According to rVV10, MnAl₂Pd₉ [P-3m1] (remark: doubtful: it includes the strain energy of another functional's geometry) has a mixing energy relative to MnPd₃ and AlPd₃ in the Pm-3m structure of -0.515 meV atom⁻¹.